| crystal | symmetry | method | result |
|---|---|---|---|
| monoclinic C₁₄H₁₄MnN₁₀ | P2₁/c, monoclinic | r2SCAN+rVV10 | C11 31.0 GPa; C12 16.9 GPa; C13 20.6 GPa; C22 31.5 GPa; C23 24.9 GPa; C33 27.0 GPa |
| Mg4PdIn3 | P4/mmm | r2SCAN | C11 83.1 GPa; C12 37.9 GPa; C13 47.1 GPa; C33 68.2 GPa; C44 18.5 GPa; C66 34.8 GPa |
| monoclinic ordered Ta₀.₅Nb₂.₅Ru₂ | C2/m, monoclinic | r2SCAN | C44 99.5 GPa; C55 80.5 GPa; C66 81.8 GPa; C15 -4.8 GPa; C25 2.6 GPa; C35 4.0 GPa |
| monoclinic VSbF₅ | C2/c, monoclinic | r2SCAN+U | C44 17.4 GPa; C55 40.3 GPa; C66 2.3 GPa; C15 31.0 GPa; C25 -11.0 GPa; C35 -10.4 GPa |
| cubic NbFeAs | F4̄3m, cubic | r2SCAN | C11 356 GPa; C12 126 GPa; C44 99.4 GPa |
| rhombohedral Ni₂FeRhO₆ | R3, rhombohedral | r2SCAN+U | C11 321 GPa; C12 153 GPa; C13 144 GPa; C33 292 GPa; C44 89.9 GPa; C14 4.1 GPa |
| orthorhombic La₃Ge₃Si | Imm2, orthorhombic | r2SCAN | C44 41.1 GPa; C55 30.7 GPa; C66 72.7 GPa |
| triclinic C₉H₁₆DyNaO₉ | P1̄, triclinic | r2SCAN+rVV10 | C24 0.5 GPa; C25 1.8 GPa; C26 2.4 GPa; C34 0.7 GPa; C35 5.7 GPa; C36 -2.7 GPa |
| tetragonal TiNiCu | I4mm, tetragonal | r2SCAN | C11 220 GPa; C12 179 GPa; C13 119 GPa; C33 296 GPa; C44 80.8 GPa; C66 134 GPa |
| K2Mo3O10 | C2/c | r2SCAN | C11 39.0 GPa; C12 15.2 GPa; C13 26.7 GPa; C22 31.4 GPa; C23 18.1 GPa; C33 41.8 GPa |
| Sr2CaIn2As4 | C2/m | r2SCAN+rVV10 | C46 -1.6 GPa |
| CrSb(SeO3)4 | P21/c | r2SCAN+U | C46 -3.4 GPa |